{"compound": "Rb4La3NpSe8", "space_group": "R-3m", "method": "r2SCAN+rVV10 shifted to the HSE06 gap", "refractive index at long wavelengths": 2.23, "electronic permittivity": 4.97, "refractive index at 589 nm": 2.45, "birefringence at long wavelengths": 0.163, "birefringence at 589 nm": 0.334, "onset of direct absorption at 1 per μm [eV]": 2.17}
{"compound": "Na2PbUS4", "space_group": "#10", "method": "r2SCAN shifted to the HSE06 gap", "refractive index at long wavelengths": 2.34, "electronic permittivity": 5.47, "refractive index at 589 nm": 2.47, "birefringence at long wavelengths": 0.210, "birefringence at 589 nm": 0.290, "onset of direct absorption at 1 per μm [eV]": 2.56}
{"compound": "CsLiSnBr6", "space_group": "P312", "method": "r2SCAN+rVV10 shifted to the HSE06 gap", "refractive index at long wavelengths": 1.79, "electronic permittivity": 3.22, "refractive index at 589 nm": 1.85, "birefringence at long wavelengths": 0.019, "birefringence at 589 nm": 0.035, "Abbe number": 16}
{"compound": "ErPaV2O8", "space_group": "I-4", "method": "r2SCAN shifted to the HSE06 gap", "refractive index at long wavelengths": 2.38, "electronic permittivity": 5.68, "refractive index at 589 nm": 2.70, "birefringence at long wavelengths": 0.013, "birefringence at 589 nm": 0.126, "onset of direct absorption at 1 per μm [eV]": 2.37}
{"compound": "C10H10Cl2N2Si", "space_group": "P-1", "method": "r2SCAN+rVV10 shifted to the HSE06 gap", "refractive index at long wavelengths": 1.85, "electronic permittivity": 3.41, "refractive index at 589 nm": 1.91, "birefringence at long wavelengths": 0.367, "birefringence at 589 nm": 0.445, "Abbe number": 16}
{"compound": "KAlGeO4", "space_group": "#173", "method": "r2SCAN shifted to the HSE06 gap", "refractive index at long wavelengths": 1.56, "electronic permittivity": 2.44, "refractive index at 589 nm": 1.58, "birefringence at long wavelengths": 0.015, "birefringence at 589 nm": 0.016, "Abbe number": 61}
{"compound": "CsPrMo2O8", "space_group": "#49", "method": "r2SCAN shifted to the HSE06 gap", "refractive index at long wavelengths": 1.94, "electronic permittivity": 3.76, "refractive index at 589 nm": 1.98, "birefringence at long wavelengths": 0.032, "birefringence at 589 nm": 0.034, "Abbe number": 31}
{"compound": "Sr4CoTiO8", "space_group": "#65", "method": "r2SCAN+U shifted to the HSE06 gap", "refractive index at long wavelengths": 2.21, "electronic permittivity": 4.90, "refractive index at 589 nm": 2.38, "birefringence at long wavelengths": 0.037, "birefringence at 589 nm": 0.027, "onset of direct absorption at 1 per μm [eV]": 2.83}
{"compound": "FrSbS2", "space_group": "C2/c", "method": "r2SCAN+rVV10 shifted to the HSE06 gap", "refractive index at long wavelengths": 2.23, "electronic permittivity": 4.97, "refractive index at 589 nm": 2.39, "birefringence at long wavelengths": 0.499, "birefringence at 589 nm": 0.677, "onset of direct absorption at 1 per μm [eV]": 2.80}
{"compound": "KScH2As2O8", "space_group": "C2/c", "method": "r2SCAN shifted to the HSE06 gap", "refractive index at long wavelengths": 1.64, "electronic permittivity": 2.68, "refractive index at 589 nm": 1.65, "birefringence at long wavelengths": 0.055, "birefringence at 589 nm": 0.057, "Abbe number": 52}
{"compound": "LiTlPbCl6", "space_group": "#163", "method": "r2SCAN+rVV10 shifted to the HSE06 gap", "refractive index at long wavelengths": 2.02, "electronic permittivity": 4.06, "refractive index at 589 nm": 2.12, "birefringence at long wavelengths": 0.012, "birefringence at 589 nm": 0.012, "Abbe number": 10}
{"compound": "C2H8NBr", "space_group": "P21/m", "method": "r2SCAN+rVV10 shifted to the HSE06 gap", "refractive index at long wavelengths": 1.65, "electronic permittivity": 2.73, "refractive index at 589 nm": 1.67, "birefringence at long wavelengths": 0.053, "birefringence at 589 nm": 0.057, "Abbe number": 47}
{"compound": "Bi2CuScSe5", "space_group": "Cmc21", "method": "r2SCAN shifted to the HSE06 gap+SOC", "refractive index at long wavelengths": 3.58, "electronic permittivity": 12.8, "refractive index at 589 nm": 4.33, "birefringence at long wavelengths": 0.177, "birefringence at 589 nm": 0.466, "onset of direct absorption at 1 per μm [eV]": 1.12}
{"compound": "Nb3TeI7", "space_group": "P3m1", "method": "r2SCAN+rVV10 shifted to the HSE06 gap", "refractive index at long wavelengths": 2.97, "electronic permittivity": 8.84, "refractive index at 589 nm": 3.25, "birefringence at long wavelengths": 0.214, "birefringence at 589 nm": 0.803, "onset of direct absorption at 1 per μm [eV]": 1.27}
{"compound": "InF3", "space_group": "Pnma", "measured": "InF3 (R-3c): refractive index = 1.453 (at 589 nm, only one index listed)", "method": "r2SCAN shifted to the HSE06 gap", "refractive index at long wavelengths": 1.45, "electronic permittivity": 2.10, "refractive index at 589 nm": 1.46, "birefringence at long wavelengths": 0.001, "birefringence at 589 nm": 0.001, "Abbe number": 72}
{"compound": "Ag2MgTiS4", "space_group": "I-4", "method": "r2SCAN shifted to the HSE06 gap", "refractive index at long wavelengths": 2.49, "electronic permittivity": 6.22, "refractive index at 589 nm": 2.77, "birefringence at long wavelengths": 0.065, "birefringence at 589 nm": 0.087, "onset of direct absorption at 1 per μm [eV]": 2.77}